Computed values

DFT-LDA run on rhombohedral SnPbSSe in #160, (11-20) face, 12.8-Å-thick slab (remark: doubtful: it includes the strain energy of another functional's geometry) finished: surface energy = 0.53 J/m²
SevenNet-l3i5 (machine-learned potential) run on orthorhombic Al2In3As2Sb3 in #44, (100) face, 8.9-Å-thick slab finished: surface energy = 0.39 J/m²
DFT (PBE) run on PtNiGe2 in Pmc21, (010) surface, 18.2 Å film finished: surface energy = 1.55 J/m²
DFT (PBEsol) run on trigonal ZnCoOS in #156, (11-20) face, 6.9-Å-thick slab finished: surface energy = 0.07 J/m²
DFT (PBE) run on Zr2Ni2In in P4/mbm, (100) surface, 3.6 Å film finished: surface energy = 1.80 J/m²
r2SCAN+D3(BJ) run on wurtzite GaP in P63mc, (10-10) surface, 10.0 Å film (remark: doubtful: it includes the strain energy of another functional's geometry) finished: surface energy = 0.94 J/m² [observed: GaP (F-43m): surface energy 0.94 J/m² ((110) face, fracture energy, fracture experiments)]
DFT (PBE) run on orthorhombic NbTiGe4 in #22, (110) face, 8.7-Å-thick slab finished: surface energy = 1.69 J/m²
r2SCAN meta-GGA run on orthorhombic VTiSi4 in #38, (010) face, 5.2-Å-thick slab finished: surface energy = 2.04 J/m²
DFT (PBEsol) run on zinc-blende indium(III) antimonide in #216, (110) face, 11.5-Å-thick slab finished: surface energy = 0.44 J/m²
DFT (PBE) run on tetragonal ordered Hf0.5Ti0.5N in #123, (110) face, 8.8-Å-thick slab (remark: doubtful: it includes the strain energy of another functional's geometry) finished: surface energy = 1.36 J/m²
PET-OMat-S (machine-learned potential) run on m-hafnium dioxide, (010) face, 10.4-Å-thick slab finished: surface energy = 2.44 J/m²
DFT (PBEsol) run on monoclinic Ni2BaAs2 in #12, (001) face, 3.9-Å-thick slab finished: surface energy = 0.78 J/m²
DFT (PBE) run on TaNbAsP in Imm2, (010) surface, 3.4 Å film (remark: doubtful: it includes the strain energy of another functional's geometry) finished: surface energy = 1.80 J/m²
DFT (PBEsol) run on orthorhombic cesium strontium bromide in #62, (100) face, 8.4-Å-thick slab finished: surface energy = 0.21 J/m²
DFT-LDA run on 2H-gallium antimonide, (11-20) face, 8.5-Å-thick slab finished: surface energy = 0.57 J/m²
DFT (PBEsol) run on L11 NiCu in R-3m, (11-20) surface, 8.6 Å film finished: surface energy = 2.38 J/m²